First-principles data

Q: What does transition-state theory on r²SCAN+rVV10 (no better than guessing on published processes) give for the initial uptake of bis(ethylbenzene)molybdenum with no inhibitor on bare C54-TiSi2(001) versus amorphous SiO2 with 4.1 OH per nm² (precursor at 10 Pa) (remark: this method missed its lab check on sticking probabilities; first steps on ideal surfaces, not a film's selectivity; one patch of a glass that a learned potential made; the limits are for a further step that takes 1 s or no time; the slab has a lower form; this approach missed its lab check on selectivity; uptake on SiO2 is rough; uptake on TiSi2(001) may be too high)?
A: The lower limit of log10 of the uptake rate on TiSi2(001) over that on SiO2 at 150 °C is 5.9, the lower limit of log10 of the uptake rate on TiSi2(001) over that on SiO2 at 250 °C is 5.9, the lower limit of log10 of the uptake rate on TiSi2(001) over that on SiO2 at 350 °C is 5.9, the log10(r_TiSi2(001)/r_SiO2) upper bound (150 °C) is 7.4, the log10(r_TiSi2(001)/r_SiO2) upper bound (250 °C) is 9.7 and the log10(r_TiSi2(001)/r_SiO2) upper bound (350 °C) is 11.3.

Task: estimate the transition-state theory on rev-vdW-DF2//r²SCAN+rVV10 result for the reaction [C8H18O3P]* + Ru(tmm)(CO)3 → [C8H18O3P]Ru(tmm)(CO)2* + CO (Ru(tmm)(CO)3 = tricarbonyl(trimethylenemethane)ruthenium) at a full inhibitor layer of octylphosphonic acid (bound by OctPO3H2 → PC8H18O3* + ½ H2; 5.0 per nm²) on bare TiN(100) (1.78 nm² cell, gas at 10 Pa) (remark: not checked against measurements; from a constrained structure, not a true saddle; the final products' energy is unknown; with estimated vibrations).
Answer: lg(r_net / s⁻¹) per site, competing pathways excluded, T = 150 °C -54.2, lg(r_net / s⁻¹) per site, competing pathways excluded, T = 250 °C -44.3 and lg(r_net / s⁻¹) per site, competing pathways excluded, T = 350 °C -37.6

Q: What does transition-state theory on optB88-vdW//r²SCAN+rVV10 give for the reaction Hf(NEtMe)4 → Hf(NEtMe)3* + NEtMe* (Hf(NEtMe)4 = tetrakis(ethylmethylamido)hafnium) at a full inhibitor layer of butanethiol (bound by BuSH → C4H9S* + ½ H2; 6.1 per nm²), less one molecule per cell, on bare W(110) (1.48 nm² cell, gas at 10 Pa) (remark: not checked against measurements; from a constrained structure, not a true saddle; the final products' energy is unknown; the reference layer relaxed to a lower form; with estimated vibrations)?
A: The lg(r_net / s⁻¹) per site, competing pathways excluded, T = 150 °C is -80.6, the lg(r_net / s⁻¹) per site, competing pathways excluded, T = 250 °C is -66.5 and the lg(r_net / s⁻¹) per site, competing pathways excluded, T = 350 °C is -57.0.

Task: estimate the optB88-vdW//r²SCAN+rVV10 result for the reaction C6H9* + H2O → BuCCH + OH* at a full inhibitor layer of 1-hexyne (bound by BuCCH + OH* → C6H9* + H2O; 5.0 per nm²) on amorphous HfO2 surface bearing 6.7 OH groups per nm² (simulation cell cross-section 1.19 nm²) (remark: r2SCAN+rVV10 missed its lab check on layers' densities and losses; one patch of a glass that a learned potential made; other bonds change too; the reference surface relaxed to a lower form).
Answer: energy barrier with respect to the adsorbed state 0.75 eV, energy of the transition state with respect to the separated reactants -0.15 eV, reaction energy from the separated reactants to the adsorbed products -1.04 eV, net reaction energy with reactants and products at infinite separation -0.51 eV and product desorption energy 0.53 eV